## Cs₃PaU₂O₉ (P3̄m1)
r2SCAN results
nearest-neighbour U–O distance: 2.19 angstrom
nearest-neighbour Pa–O distance: 2.21 angstrom
nearest-neighbour Cs–O distance: 3.11 angstrom

## NaCuUS₄ (P2₁/m)
r2SCAN results
nearest-neighbour Cu–S distance: 2.22 angstrom
nearest-neighbour U–S distance: 2.58 angstrom
nearest-neighbour Na–S distance: 2.85 angstrom

## Ca₂Ni₂P (C2/c)
r2SCAN results
nearest-neighbour Ni–P distance: 2.28 angstrom
nearest-neighbour Ca–Ni distance: 2.85 angstrom

## Nb₅Fe₄P₄ (I4/m)
r2SCAN results
nearest-neighbour Fe–P distance: 2.28 angstrom
nearest-neighbour Nb–P distance: 2.56 angstrom

## Sr₂MnTe₃ (Pnma)
r2SCAN+rVV10 results
nearest-neighbour Mn–Te distance: 2.69 angstrom
nearest-neighbour Sr–Te distance: 3.28 angstrom

## Sc₂FeGeSi (C2/m)
r2SCAN results
nearest-neighbour Fe–Ge distance: 2.34 angstrom
nearest-neighbour Fe–Si distance: 2.38 angstrom
nearest-neighbour Sc–Ge distance: 2.77 angstrom
nearest-neighbour Sc–Si distance: 2.77 angstrom

## Co₃Ga₇ (Im3̄m)
r2SCAN results
nearest-neighbour spacing d(Co–Co): 2.42 angstrom
nearest-neighbour Co–Ga distance: 2.42 angstrom

## ScPuF6 (Fm-3m)
r2SCAN+U results
nearest-neighbour Sc–F distance: 2.02 angstrom
nearest-neighbour Pu–F distance: 2.30 angstrom